DFT results

With G0W0@r2SCAN (with r2SCAN's spin-orbit coupling added), we obtain for LiZnBeAlS<sub>4</sub> (space group #7) a calculated direct bandgap E<sub>g</sub>,dir (G0W0 with SOC) of 5.24 eV and a calculated energy difference between the lowest direct and fundamental quasiparticle gaps (G₀W₀ including spin–orbit coupling) of 0.00 eV.
With derived from HSE06, and from the study of a defect (r2SCAN, against HSE06's band edges, with one trapped carrier's self-interaction removed), we obtain for Ga on Ge's site in GeS2 (space group Fdd2) an energy distance of the dopant acceptor level from the valence or conduction band edge, whichever is closer of 1.15 eV.